Computed values

the gas-phase dissociative electron attachment e⁻ + ZrCl3(NHtBu) → ZrCl3⁻ + NHtBu was studied in PBE0-D3(BJ)//ωB97X-D3(BJ) (remark: not checked against measurements; a ground state's spin is unsure), where its thermochemical onset at 0 K equals 2.79 eV.
antipolar orthorhombic (Pbca) HfO2 with Dy on 12.5% of the cation sites and compensating vacancies on 3.12% of the O sites (stress-free, one quasi-random Hf28Dy4O62 cell) was studied in GGA-PBEsol (remark: not checked against measurements), where its energy above the polar orthorhombic phase (Pca2_1) equals -2.6 meV per formula unit.